First-principles data

| compound | symmetry | system | theory | mean atomic volume [Å³/atom] |
|---|---|---|---|---|
| PbBrI | P3m1 | -0.8% isotropic strain within the (0001) plane | rev-vdW-DF2 | 38.4 |